When the reaction Ni(iPr-amd)2* → Ni(CH3CH(CH3)NC(CH3)NC(CH3)CH3)(iPr-amd)* + H* on Al/Ni-terminated NiAl(110) precovered with 12.2 Al per nm² (1.64 nm² cell, iPr-amd: N,N'-diisopropylacetamidinate) is calculated with rev-vdW-DF2 (remark: this method missed its lab check on clean surfaces' barriers; the surface itself rearranges), the ETS − E(gas-phase reactant) is -2.35 eV. When MoO2F2* → MoOF2* + O* on Mo(110) precovered with 23.2 B/nm² (slab cell with a surface area of 1.12 nm²) is calculated with r2SCAN+rVV10//rev-vdW-DF2 (remark: the same calculation in rev-vdW-DF2 missed its lab check on clean surfaces' barriers), the ETS − E(gas-phase reactant) is -1.23 eV.